DFT results

Formula & Symmetry & System & Theory & Remark & Smallest titanium–oxygen separation at maximum stress between atoms that were neighbours at zero strain [Å] & d$_{max}$(Ti–O) at peak stress over pairs that are neighbors at zero strain [Å] \\
\hline
TiO2 & I41/amd & anatase structure, in tension along [100], other stresses relaxed & r²SCAN & past the first instability in r2SCAN & 1.76 & 2.33 \\